Calculated properties

transition-state theory on optB88-vdW//r²SCAN+rVV10 predicts that MoO2Cl2 adsorbed on a full inhibitor layer of butanoic acid (bound by nPrCOOH + OH* → C4H7O2* + H2O; 3.4 per nm²), less one molecule per cell, on OH-terminated amorphous SiO$_{2}$ (4.1 OH nm⁻²) (1.45 nm² cell, gas at 10 Pa) (remark: not checked against measurements; one patch of a glass that a learned potential made; the slab has a lower form; with estimated vibrations) has a log10 of the fractional coverage of physisorbed or chemisorbed intact molecules in equilibrium with the gas at 400 °C, not counting reactions of -7.6.

transition-state theory on HSE06-D3(BJ)//r²SCAN+rVV10 gives tetrakis(dimethylamido)hafnium adsorbed on a full inhibitor layer of bis(dimethylamino)dimethylsilane (bound by SiMe2(NMe2)2 + H* → SiC4H12N* + C2H7N; 1.8 per nm²) on OH-terminated amorphous Al$_{2}$O$_{3}$ (7.2 OH nm⁻²) (1.11 nm² cell, gas at 10 Pa) (remark: not checked against measurements; one patch of a glass that a learned potential made; the slab has a lower form; with estimated vibrations) a log10 of the fractional coverage of physisorbed or chemisorbed intact molecules in equilibrium with the gas at 250 °C, not counting reactions of -9.5.

transition-state theory on r²SCAN+rVV10 gives tetrakis(dimethylamido)hafnium adsorbed on a full inhibitor layer of (dimethylamino)trimethylsilane (bound by SiMe3(NMe2) + H* → SiC3H9* + C2H7N; 3.0 per nm²) on hydroxylated monoclinic ZrO2(-111), with 4.5 bridging OH per nm² (1.33 nm² cell, gas at 10 Pa) (remark: not checked against measurements; with estimated vibrations) a log10 of the fractional coverage of physisorbed or chemisorbed intact molecules in equilibrium with the gas at 250 °C, not counting reactions of -9.4.

transition-state theory on optB88-vdW//r²SCAN+rVV10 gives tetrakis(dimethylamido)hafnium adsorbed on a full inhibitor layer of acetylacetone (enol) (bound by Hacac + NH2* → C5H7O2* + NH3; 3.4 per nm²), less one molecule per cell, on a-Si$_{3}$N$_{4}$ with an areal density of 4.3 per nm² for NH$_{2}$ and 4.3 per nm² for NH (1.16 nm² cell, gas at 10 Pa) (remark: not checked against measurements; one patch of a glass that a learned potential made; the slab has a lower form; with estimated vibrations) a log10 of the fractional coverage of physisorbed or chemisorbed intact molecules in equilibrium with the gas at 250 °C, not counting reactions of -8.3.

transition-state theory on r²SCAN+rVV10 predicts that tetrakis(dimethylamido)hafnium adsorbed on a full inhibitor layer of acetylacetone (enol) (bound by Hacac + OH* → C5H7O2* + H2O; 2.0 per nm²) on OH-terminated amorphous TiO$_{2}$ (4.1 OH nm⁻²) (1.46 nm² cell, gas at 10 Pa) (remark: not checked against measurements; one patch of a glass that a learned potential made; with estimated vibrations) has a log10 of the fractional coverage of physisorbed or chemisorbed intact molecules in equilibrium with the gas at 250 °C, not counting reactions of -8.4.

transition-state theory on r²SCAN+rVV10 predicts that MoO2Cl2 adsorbed on a full inhibitor layer of ethanol (bound by EtOH → C2H5O* + H*; 5.1 per nm²), less one molecule per cell, on bare C54-phase TiSi$_{2}$(001) (1.57 nm² cell, gas at 10 Pa) (remark: not checked against measurements; the slab has a lower form; with estimated vibrations) has a log10 of the fractional coverage of physisorbed or chemisorbed intact molecules in equilibrium with the gas at 400 °C, not counting reactions of -0.9.

transition-state theory on HSE06-D3(BJ)//r²SCAN+rVV10 predicts that MoCl5 adsorbed on a full inhibitor layer of butylphosphonic acid (bound by BuPO3H2 + OH* → PC4H10O3* + H2O; 3.3 per nm²), less one molecule per cell, on amorphous HfO2 with 6.7 OH per nm² (1.19 nm² cell, gas at 10 Pa) (remark: not checked against measurements; one patch of a glass that a learned potential made; with estimated vibrations) has a log10 of the fractional coverage of physisorbed or chemisorbed intact molecules in equilibrium with the gas at 400 °C, not counting reactions of -4.0.

transition-state theory on rev-vdW-DF2//r²SCAN+rVV10 predicts that MoO2Cl2 adsorbed on a full inhibitor layer of bis(dimethylamino)dimethylsilane (bound by SiMe2(NMe2)2 → SiC4H12N* + C2H6N*; 1.3 per nm²), less one molecule per cell, on bare W(110) (1.48 nm² cell, gas at 10 Pa) (remark: not checked against measurements; with estimated vibrations) has a log10 of the fractional coverage of physisorbed or chemisorbed intact molecules in equilibrium with the gas at 400 °C, not counting reactions of 0.0.

transition-state theory on r²SCAN+rVV10 predicts that bis(ethylcyclopentadienyl)ruthenium adsorbed on a full inhibitor layer of benzenethiol (bound by PhSH → C6H5* + S* + ½ H2; 1.9 per nm²) on bare Ru(0001) (1.57 nm² cell, gas at 10 Pa) (remark: not checked against measurements; with estimated vibrations) has a log10 of the fractional coverage of physisorbed or chemisorbed intact molecules in equilibrium with the gas at 250 °C, not counting reactions of -6.4.

transition-state theory on optB88-vdW//r²SCAN+rVV10 predicts that H2O adsorbed on a full inhibitor layer of benzotriazole (bound by benzotriazole → C6H4N3* + ½ H2; 4.7 per nm²) on bare Cu(111) (1.48 nm² cell, gas at 10 Pa) (remark: r2SCAN+rVV10 missed its lab check on layers' densities and losses; includes a rearrangement of the surface) has a log10 of the fractional coverage of physisorbed or chemisorbed intact molecules in equilibrium with the gas at 250 °C, not counting reactions of -9.5.

transition-state theory on optB88-vdW//r²SCAN+rVV10 predicts that MoO2Cl2 adsorbed on a full inhibitor layer of pyrrole (bound by pyrrole → C4H4N* + ½ H2; 4.6 per nm²) on clean Mo(110) (1.54 nm² cell, gas at 10 Pa) (remark: not checked against measurements; the adsorbed precursor is ionized, so this holds only at about one per cell; with estimated vibrations) has a log10 of the fractional coverage of physisorbed or chemisorbed intact molecules in equilibrium with the gas at 400 °C, not counting reactions of -6.8.

transition-state theory on r²SCAN+rVV10 predicts that W(CO)6 adsorbed on a full inhibitor layer of butanethiol (bound by BuSH → C4H9S* + ½ H2; 5.6 per nm²) on bare TiN(100) slab (1.78 nm² cell, gas at 10 Pa) (remark: not checked against measurements; its electronic state is in doubt; the reference layer relaxed to a lower form; with estimated vibrations) has a log10 of the fractional coverage of physisorbed or chemisorbed intact molecules in equilibrium with the gas at 250 °C, not counting reactions of -10.5.

transition-state theory on optB88-vdW//r²SCAN+rVV10 gives HfCl4 adsorbed on a full inhibitor layer of (dimethylamino)trimethylsilane (bound by SiMe3(NMe2) + H* → SiC3H9* + C2H7N; 2.5 per nm²) on amorphous Si$_{2}$N$_{2}$O functionalized with NH$_{2}$ at 1.7/nm², OH at 3.4/nm² and NH at 3.4/nm² (1.18 nm² cell, gas at 10 Pa) (remark: not checked against measurements; one patch of a glass that a learned potential made; the slab has a lower form; with estimated vibrations) a log10 of the fractional coverage of physisorbed or chemisorbed intact molecules in equilibrium with the gas at 250 °C, not counting reactions of -9.4.